Computed values

Task: estimate the optB88-vdW result for a Bi-for-Ca substitution (Bi_Ca) (12-fold site) in orthorhombic Ca2AsH (Cmcm) (sublattice concentration 1/16) (remark: doubtful: it includes the strain energy of another functional's geometry).
Answer: substitution energy E_sub 3.0 eV

Q: What does r²SCAN+rVV10 give for a Sb-for-P substitution (Sb_P) (3-fold site) in orthorhombic MgP2 (Cmce) (sublattice concentration 1/48)?
A: The substitution energy E_sub is 1.0 eV.

Q: What does r2SCAN meta-GGA give for a Hg-for-Ag substitution (Hg_Ag) in monoclinic SnAg2SSe2 (Cm) (sublattice concentration 1/12) (remark: doubtful)?
A: The substitution energy E_sub is 0.5 eV.

Q: What does DFT (PBEsol) give for a Ga-for-Zn substitution (Ga_Zn) (next to 6 Ag and 4 Zn) in monoclinic Zn5Ag7Sr (C2) (sublattice concentration 1/10)?
A: The substitution energy E_sub is -0.1 eV.

Q: What does HSE06 hybrid DFT give for a Sn-for-Ge substitution (Sn_Ge) (site 1 of 2) in monoclinic Pd3IrGe2Si2 (Pm) (sublattice concentration 1/8) (remark: doubtful: it includes the strain energy of another functional's geometry)?
A: The substitution energy E_sub is 0.3 eV.

Q: What does r²SCAN+SOC give for an Au-for-Al substitution (Au_Al) (next to 6 Al and 8 Ru) in tetragonal Al3Ru2 (I4/mmm) (sublattice concentration 1/15)?
A: The substitution energy E_sub is 2.5 eV.

Task: estimate the PET-OMat-S (machine-learned potential) result for a Bi-for-In substitution (Bi_In) (4-fold site) in tetragonal indium monotelluride (I4/mcm) (sublattice concentration 1/16).
Answer: substitution energy E_sub 0.8 eV

Task: estimate the MS-PBEl result for a Sc-for-Ba substitution (Sc_Ba) in tetragonal Nb5Ba2O9 (P4/mmm) (sublattice concentration 1/4) (remark: doubtful: it includes the strain energy of another functional's geometry).
Answer: substitution energy E_sub 2.4 eV